Computed values

GFN1-xTB (tight binding) gives ordered NbS0.25Se1.75 (P3m1) a density of states N(E) averaged over approximately E_F ± 0.4 eV of 1.058 states/eV per atom.